First-principles data

Q: What does r²SCAN give for Nb at the coincidence interface of Ir(111) with Ti-terminated TiN(111) (one solute atom per 1.02 nm², matched at 16:13 surface cells, rotated by 13.9°, TiN strained by 0.8% and 0.8%) (remark: not checked against measurements; an idealized interface, with no sites tried inside the TiN)?
A: The segregation energy at the preferred site with respect to the substitutional position in bulk Ir (negative = exothermic) is 0.18 eV.

Q: What does PBEsol give for Ag solute at the Σ5(310)[001] STGB in fcc Ir (solute coverage of one atom per 0.94 nm²) (remark: the same calculation in r2SCAN missed its lab check)?
A: The segregation energy at the preferred site with respect to the substitutional position in bulk Ir (negative = exothermic) is -0.98 eV.

Q: What does r²SCAN give for Mo segregant at the Ta-terminated Ir(111)/WC-type TaN(0001) coincidence interface (Γ = 1/1.02 atoms/nm², 16:13 interface supercell, twisted by 13.9°, TaN lattice strained 2.7% and 2.7%) (remark: not checked against measurements; an idealized interface, with no sites tried inside the TaN)?
A: The segregation energy at the preferred site with respect to the substitutional position in bulk Ir (negative = exothermic) is 0.14 eV.